Computed values

When an interstitial Y atom in fluorinated silicate glass (SiOF) containing 7% F (for q = +3, averaged over cells with only the lowest-energy site of each counted) is calculated with r²SCAN (remark: the glass is a bond-switching model), the QTAIM charge of Y is 2.38 e and the total spin moment of the cell is 0.0 μB.
We ran r²SCAN on Y migration by the vacancy mechanism in RuAl (Pm-3m) (on Ru's site, paired with a vacancy of Ru) and found that its yttrium Bader net charge in the minimum-energy state is 1.37 e, its μ(Y) in the lowest-energy state is 0 μB, its ground-state relaxation volume is 14.3 Å^3, its minimum Y-Al distance in the ground state is 2.81 angstrom and its minimum Y-Ru distance in the ground state is 2.89 angstrom.
We ran r²SCAN on Y diffusion via vacancies in IrO2 (P42/mnm, No. 136) (substitutional on the Ir site, paired with V_Ir) (remark: a structure wasn't relaxed in its final electronic state) and found that its Q_B(Y, TS) from Bader charge analysis is 2.26 e, its transition-state yttrium magnetic moment is 0.02 μB, its defect relaxation volume in the saddle-point configuration is 8.0 Å^3 and its minimum Y-O distance at the transition state is 2.10 angstrom.